Calculated properties

Fe₃Cd₂Si (space group R-3m), +1.6% biaxial strain in the (0001) plane
functional: SevenNet-0 (machine-learned potential)
lowest optical phonon at the zone centre (negative if imaginary): 86.72 cm⁻¹

Ti3Ag (space group P4/mmm)
functional: HSE06 hybrid DFT
lowest optical phonon at the zone centre (negative if imaginary): 112.4 cm⁻¹

BiN₂F₅ (space group Immm)
functional: rVV10
lowest optical phonon at the zone centre (negative if imaginary): 39.02 cm⁻¹

AlGa₂ZnBa (space group I-4m2)
functional: HSE03+SOC
lowest optical phonon at the zone centre (negative if imaginary): 76.87 cm⁻¹

CaF2 (space group Pnnm)
functional: GGA-PBEsol
lowest optical phonon at the zone centre (negative if imaginary): 51.12 cm⁻¹

AlAgMg₂Se₄ (space group I-42m)
functional: HISS
lowest optical phonon at the zone centre (negative if imaginary): 52.60 cm⁻¹

Bi₂CaO₆ (space group P-31m), +1% biaxial strain in the (0001) plane, other dimensions held
functional: MACE-MPA-0 (machine-learned potential)
lowest optical phonon at the zone centre (negative if imaginary): 70.50 cm⁻¹

ordered Mg₀.₂Zn₀.₈S₀.₆Te₀.₄ (space group Imm2), +1% uniaxial strain along [100]
functional: r2SCAN meta-GGA
lowest optical phonon at the zone centre (negative if imaginary): 42.55 cm⁻¹
mean electronic relative permittivity: 5.987
long-wavelength refractive index (mean over directions): 2.447

stannite CdCu₂GeTe₄, at 2 GPa
functional: vdW-DF3-opt2
lowest optical phonon at the zone centre (negative if imaginary): 31.48 cm⁻¹

Co3Si (space group P63/mmc), +1% biaxial strain in the (10-10) plane
functional: PET-MAD-S 1.6 (machine-learned potential)
lowest optical phonon at the zone centre (negative if imaginary): 68.66 cm⁻¹

HfTiSe2Te2 (space group P-3m1), +0.5% uniaxial strain along [11-20]
functional: r2SCAN+D3(BJ)
lowest optical phonon at the zone centre (negative if imaginary): 26.19 cm⁻¹

ordered Cd₀.₆Hg₀.₄S₀.₈Te₀.₂ (space group Imm2), -1.5% biaxial strain in the (100) plane
functional: r2SCAN meta-GGA
lowest optical phonon at the zone centre (negative if imaginary): 12.29 cm⁻¹